We ran LAK on r2SCAN geometries on an O atom (bonded to 4 In; 2.95 Å from the defect) (the lower in coupling of 2 such) at interstitial H (charge -1; as H on metal; nearest metals In at 1.8 Å, In at 1.9 Å, In at 2.8 Å, In at 2.9 Å and In at 3.5 Å) in In₂O₃ (amorphous) (remark: such values missed their lab check; a learned potential made the glass; usually not the lowest form at this charge) and found that its quadrupole coupling C_Q of ¹⁷O is -1.77 MHz.
We ran LAK on r2SCAN geometries on an O atom (bonded to 1 In, 1 Ga and 1 Zn at 1.89 to 2.16 Å) in InGaZnO₄ in a low-density amorphous state at 5.53 g/cm³ (pristine structure from quench run 2) (remark: such values missed their lab check; a learned potential made the glass) and found that its quadrupole coupling C_Q of ¹⁷O is 3.90 MHz.
When an O atom (bonded to 2 In and 1 Ga at 1.80 to 2.20 Å) in amorphous In-Ga-Zn oxide (In:Ga:Zn = 1:3:2) (defect-free, quenched sample 5) is calculated with HSE06 on r2SCAN geometries (remark: such values missed their lab check; a learned potential made the glass), the quadrupole coupling C_Q of ¹⁷O is 4.54 MHz.
When an O atom (neighbours Zn at 2.01 Å (which has 4 O), In at 2.13 Å (5 O), In at 2.15 Å (5 O), Zn at 2.16 Å (4 O); 2.31 Å from the defect) at an O vacancy (charge +2; the missing O was bonded to 2 In, 1 Ga and 1 Zn; nearest metals In at 2.3 Å, In at 2.3 Å, Zn at 2.5 Å, Ga at 2.9 Å and In at 3.3 Å) in amorphous InGaZnO_x (In/Ga/Zn molar ratio 5/1/3) is calculated with HSE06 on r2SCAN geometries (remark: such values missed their lab check; a learned potential made the glass; the structure isn't a minimum in HSE06; includes a lasting rearrangement of the glass; the sign means little, as η is near 1), the quadrupole coupling C_Q of ¹⁷O is -2.06 MHz and the field-gradient asymmetry η is 0.82.
When an O atom (bonded to 3 Ga; 3.88 Å from the defect) at interstitial H (charge -1; as H on metal; nearest metals Ga at 1.6 Å, Ga at 2.2 Å, Ga at 2.5 Å, Ga at 2.6 Å and Ga at 3.2 Å) in Ga₂O₃ (amorphous) is calculated with LAK on r2SCAN geometries (remark: such values missed their lab check; a learned potential made the glass; usually not the lowest form at this charge; includes a lasting rearrangement of the glass), the quadrupole coupling C_Q of ¹⁷O is 5.94 MHz.
We ran r2SCAN with semicore states on an O atom (bonded to 2 In and 1 Zn at 1.94 to 2.20 Å) in amorphous In-Ga-Zn oxide (In:Ga:Zn = 3:1:2) (defect-free, quenched sample 3) (remark: such values missed their lab check; a learned potential made the glass) and found that its quadrupole coupling C_Q of ¹⁷O is 3.38 MHz.
When an O atom (bonded to 2 Ga and 1 Zn at 1.84 to 2.15 Å) in amorphous In-Ga-Zn oxide (In:Ga:Zn = 1:1:2) (defect-free, quenched sample 3) is calculated with HSE06 on r2SCAN geometries (remark: such values missed their lab check; a learned potential made the glass), the quadrupole coupling C_Q of ¹⁷O is 5.15 MHz.
When an O atom (bonded to 1 In and 2 Ga at 1.86 to 2.24 Å) in amorphous In-Ga-Zn oxide (In:Ga:Zn = 1:2:1) (defect-free, quenched sample 2) is calculated with DFT-r2SCAN (remark: such values missed their lab check; a learned potential made the glass), the quadrupole coupling C_Q of ¹⁷O is 4.66 MHz and the field-gradient asymmetry η is 0.53.
We ran LAK on r2SCAN geometries on an O atom (bonded to 3 In and 1 Ga; 2.64 Å from the defect) at an O vacancy holding one H (charge -1; as H on metal; the missing O was bonded to 1 In and 2 Ga; nearest metals Ga at 1.8 Å, In at 2.1 Å, Ga at 2.7 Å, In at 3.2 Å and Zn at 3.3 Å) in amorphous InGaZnO_x (In/Ga/Zn molar ratio 2/1/1) (remark: such values missed their lab check; a learned potential made the glass; it may ionize in a larger cell; metals trap two of the electrons, and in HSE06 such forms are almost never as stable as charge +1; includes a lasting rearrangement of the glass) and found that its quadrupole coupling C_Q of ¹⁷O is -2.08 MHz.
When an O atom (bonded to 3 In; 3.48 Å from the defect) at an O vacancy (charge +2; the missing O was bonded to 2 In, 1 Ga and 1 Zn; nearest metals Ga at 2.1 Å, In at 2.4 Å, In at 2.5 Å, Zn at 2.7 Å and In at 3.0 Å) in amorphous InGaZnO_x (In/Ga/Zn molar ratio 4/2/3) is calculated with DFT-r2SCAN (remark: such values missed their lab check; a learned potential made the glass), the quadrupole coupling C_Q of ¹⁷O is 5.59 MHz and the field-gradient asymmetry η is 0.38.
We ran DFT-r2SCAN on an O atom (bonded to 2 In and 1 Ga; 3.25 Å from the defect) at interstitial H (charge -1; as a hydroxyl; nearest metals Ga at 2.4 Å, In at 2.6 Å, In at 2.7 Å, In at 3.2 Å and In at 3.2 Å) in amorphous InGaZnO_x (In/Ga/Zn molar ratio 2/2/1) (remark: such values missed their lab check; a learned potential made the glass; metals trap two of the electrons, and in HSE06 such forms are almost never as stable as charge +1; includes a lasting rearrangement of the glass) and found that its quadrupole coupling C_Q of ¹⁷O is 3.69 MHz and its field-gradient asymmetry η is 0.78.
When an O atom (bonded to 2 In and 2 Zn at 1.93 to 2.24 Å) in amorphous In-Zn oxide (In:Zn = 1:1) (defect-free, quenched sample 4) is calculated with LAK on r2SCAN geometries (remark: such values missed their lab check; a learned potential made the glass), the quadrupole coupling C_Q of ¹⁷O is -1.61 MHz.